Simulation summary

At the r2SCAN+rVV10 level, trigonal IrPbRbCl6 (P-31c, No. 163) shows a formation energy of -1.3 eV atom⁻¹.
At the r²SCAN level, monoclinic Sn7Au4Sr3 (C2/m, No. 12) shows a formation energy of -0.5 eV atom⁻¹.